DFT results

Compound; Space group; Case; Functional; Remark; Result
Si2BAs; I-42d; cobalt interstitial (Co_i); r2SCAN, against HSE06's band edges; -; "E_C − E_D 0.11 eV; deepest defect level measured from the nearest band edge 0.11 eV"
AgIn5S8; F-43m; Sn on In's site; a hydrogen-like model (on r2SCAN's band mass); a hydrogen-like estimate; "E_C − E_D 0.01 eV; deepest defect level measured from the nearest band edge 0.01 eV"
Cu2Ga2Te3S; C2; Fe on Cu's site; r2SCAN+rVV10, against HSE06's band edges; -; "E_C − E_D 0.89 eV; deepest defect level measured from the nearest band edge 0.59 eV; defect emission peak energy 0.77 eV; classical barrier for nonradiative carrier capture 1.16 eV"
Ba2Si5N8; Pmn21; oxygen interstitial (O_i); r2SCAN, against HSE06's band edges; -; "E_C − E_D 3.39 eV; E_A − E_V 2.07 eV; deepest defect level measured from the nearest band edge 2.06 eV"
Sc2TiO5; Cmc21; Al on Ti's site; r2SCAN, against HSE06's band edges; -; E_C − E_D 3.86 eV
BeZnGe2As4; I-42m; hydrogen interstitial (H_i); a hydrogen-like model (on r2SCAN's band mass); a hydrogen-like estimate; "E_C − E_D 0.01 eV; deepest defect level measured from the nearest band edge 0.01 eV"
anorpiment (arsenic trisulfide); -; palladium replacing arsenic (Pd_As); r2SCAN+rVV10, against HSE06's band edges; -; "E_C − E_D 1.87 eV; E_A − E_V 0.77 eV; deepest defect level measured from the nearest band edge 0.77 eV; defect emission peak energy 1.39 eV; classical barrier for nonradiative carrier capture 1.44 eV"
Rb2PdSe2; Immm; Se vacancy; r2SCAN+rVV10, against HSE06's band edges; -; "E_C − E_D 1.24 eV; deepest defect level measured from the nearest band edge 0.59 eV"
SrCa3O4; Pm-3m; zinc interstitial (Zn_i); r2SCAN, against HSE06's band edges; -; "E_C − E_D 1.19 eV; E_A − E_V 4.16 eV; deepest defect level measured from the nearest band edge 1.19 eV"
silicon; -; rhodium at a substitutional site (Rh_Si); r2SCAN, against HSE06's band edges; -; "E_C − E_D 0.61 eV; E_A − E_V 0.92 eV; deepest defect level measured from the nearest band edge 0.54 eV"
GeAsSe; Pnna; nickel interstitial (Ni_i); r2SCAN+rVV10, against HSE06's band edges; -; "E_C − E_D 1.28 eV; deepest defect level measured from the nearest band edge 0.99 eV"
C5H4O2N4; P-1; Fe on N's site; r2SCAN+rVV10, against HSE06's band edges; -; "E_C − E_D 2.62 eV; E_A − E_V 2.85 eV; deepest defect level measured from the nearest band edge 0.53 eV"
lead zirconate; Pbam; hafnium replacing zirconium (Hf_Zr); r2SCAN, against HSE06's band edges; -; "E_C − E_D 3.57 eV; E_A − E_V 3.81 eV; deepest defect level measured from the nearest band edge 0.29 eV; defect emission peak energy 2.66 eV; classical barrier for nonradiative carrier capture 2.17 eV"
alpha-PbO2-type tin dioxide; Pbcn; zinc interstitial (Zn_i); a hydrogen-like model (on r2SCAN's band mass); a hydrogen-like estimate; "E_C − E_D 0.02 eV; deepest defect level measured from the nearest band edge 0.09 eV"
aluminum monosulfide; R3m; silver interstitial (Ag_i); r2SCAN+rVV10, against HSE06's band edges; -; "E_C − E_D 0.21 eV; E_A − E_V 2.01 eV; deepest defect level measured from the nearest band edge 0.21 eV"
cubic lanthanum oxide; -; gallium replacing lanthanum (Ga_La); r2SCAN, against HSE06's band edges; -; "E_C − E_D 3.89 eV; E_A − E_V 3.96 eV; deepest defect level measured from the nearest band edge 1.04 eV"
Bi4As2S3; P-3m1; nitrogen interstitial (N_i); r2SCAN+rVV10, against HSE06's band edges; -; "E_C − E_D 0.64 eV; E_A − E_V 0.27 eV; deepest defect level measured from the nearest band edge 0.27 eV"
magnesium sulfide; F-43m; phosphorus replacing sulfur (P_S); r2SCAN, against HSE06's band edges; -; "E_C − E_D 3.44 eV; E_A − E_V 2.12 eV; deepest defect level measured from the nearest band edge 2.12 eV; defect emission peak energy 1.75 eV; classical barrier for nonradiative carrier capture 1.17 eV"
Bi2OS2; P4/nmm; potassium interstitial (K_i); r2SCAN+rVV10, against HSE06's band edges; -; "E_C − E_D 0.20 eV; deepest defect level measured from the nearest band edge 0.20 eV"
Mg3CdTe4; P-43m; silver interstitial (Ag_i); r2SCAN+rVV10, against HSE06's band edges; -; "E_C − E_D 0.15 eV; deepest defect level measured from the nearest band edge 0.15 eV"
GeSiO4; P3121; magnesium interstitial (Mg_i); r2SCAN, against HSE06's band edges; -; "E_C − E_D 2.70 eV; deepest defect level measured from the nearest band edge 2.70 eV"
Cu10Hg3Zn2Sn5S20; C2; phosphorus interstitial (P_i); r2SCAN, against HSE06's band edges; -; "E_C − E_D 0.24 eV; deepest defect level measured from the nearest band edge 0.24 eV"
Mg2CdSeS2; Cmc21; arsenic replacing sulfur (As_S); r2SCAN+rVV10, against HSE06's band edges; -; "E_C − E_D 2.35 eV; E_A − E_V 1.61 eV; deepest defect level measured from the nearest band edge 1.61 eV"
bixbyite In2O3; Ia-3; interstitial S; r2SCAN, against HSE06's band edges; -; E_C − E_D 0.41 eV
perovskite lanthanum yttrium oxide; -; oxygen interstitial (O_i); r2SCAN, against HSE06's band edges; -; "E_C − E_D 6.00 eV; E_A − E_V 2.18 eV; deepest defect level measured from the nearest band edge 2.18 eV"
BaSn3O4; P-62c; fluorine interstitial (F_i); r2SCAN, against HSE06's band edges; -; "E_C − E_D 1.70 eV; E_A − E_V 0.99 eV; deepest defect level measured from the nearest band edge 0.99 eV"
BaLaGa3O7; Cmm2; chlorine interstitial (Cl_i); r2SCAN, against HSE06's band edges; -; "E_C − E_D 3.88 eV; deepest defect level measured from the nearest band edge 1.27 eV; E_A − E_V 1.27 eV"
CaGa2O4; P21/c; Ni on Ga's site; r2SCAN, against HSE06's band edges; -; "E_C − E_D 3.67 eV; E_A − E_V 2.97 eV; deepest defect level measured from the nearest band edge 1.91 eV"
Bi7Ta3O18; P1; zinc interstitial (Zn_i); r2SCAN, against HSE06's band edges; -; "E_C − E_D 0.87 eV; deepest defect level measured from the nearest band edge 0.87 eV"
Cd5ZnO6; C2/m; sulfur interstitial (S_i); a hydrogen-like model (on r2SCAN's band mass); a hydrogen-like estimate; "E_C − E_D 0.00 eV; deepest defect level measured from the nearest band edge 0.06 eV"
La3Ga5ZrO14; P321; interstitial Cu; r2SCAN, against HSE06's band edges; -; "E_C − E_D 1.14 eV; deepest defect level measured from the nearest band edge 2.06 eV; E_A − E_V 4.45 eV"
stannite-type Cu2HgSnTe4; -; carbon interstitial (C_i); r2SCAN, against HSE06's band edges; -; E_C − E_D 0.30 eV